formula; space group; system; functional; bulk modulus [GPa]
ZnCd3Sb4P4; P1; -; DFT-PBEsol; 40
K6Au2SeS3; R3; -; DFT-PBEsol; 21
Ge2 Nb1 Ta1 Zr2; P-4m2, no. 115; -; DFT-PBEsol; 161
Rh3Ga; P63/mmc; -; DFT-PBEsol; 246
Sb1 V1 Zr1; I4/mmm, no. 139; -; DFT-HSE06; 142
In1 Pt2 Y2; Immm, no. 71; -; PET-OMat-S (machine-learned potential); 102
Bi2 Ca1 O6 Zr1; R-3, no. 148; -; SG4; 84
TeO3; R-3c; at 6 GPa; DFT-PBEsol; 131
Ga2 Mg1 Se2 Te2; C2, no. 5; -; DFT-r2SCAN; 34
WMoSe2S2; P1; -; rVV10; 54
Ba1 Fe1 P2 Rh1; I-4m2, no. 119; -; DFT-PBEsol; 99
TaWCoRu5; Immm; -; DFT-PBEsol; 316